Simulation summary

1. zirconium orthosilicate (I4_1/amd), Bi dopant on a Si site, 1 in 8: r²SCAN net μ_spin per cell 1 μB, highest spin magnetic moment among all atomic sites 0.174 μB
2. LaScNi2Sn2 (C2/m): rev-vdW-DF2 D(E) averaged from about 0.4 eV below to about 0.4 eV above E_F 0.626 states/eV per atom
3. CoNi3Cu2, (0001) film, about 12 Å thick, with Pt for the outermost Ni: r²SCAN net magnetization 0.47 μ_B/atom
4. PdAg2O2 (Immm), N dopant on an O site, 25% N: r²SCAN theoretical E_gap (HOMO-LUMO) 0.000 eV
5. (100)-oriented IrRuCaSi2 surface (I-4m2), 4.1 Å film: r²SCAN γ_surf 2.04 J m-2
6. Ga4YLaCa2Si3Ge (Cm): HSE theoretical band gap 0.00 eV
7. (010)-oriented Cu2SiS2Se surface (Imm2), 16.5 Å film: GGA-PBEsol electron affinity (EA) 4.23 eV
8. tristrontium dibismuthide (P-3m1): r2SCAN0 theoretical largest energy gap near the Fermi level 1.538 eV, theoretical E_gap (HOMO-LUMO) 1.538 eV
9. Ti2CSb (R-3m): r²SCAN cell volume per atom 15.2 Å³/atom
10. (100)-oriented Sn5Se5S surface (C2/m), 6.1 Å film: r²SCAN WF 4.81 eV
11. Ga3B4P7 (I-4m2): PET-OMat-S (machine-learned potential) enthalpy of formation -0.21 eV per atom
12. AlB2P2As, (100) slab, about 9 Å thick (on the ordered crystal's own axes), with N for the outermost As: mTASK D(E) averaged from about 0.2 eV below to about 0.2 eV above E_F 0.080 states/eV per atom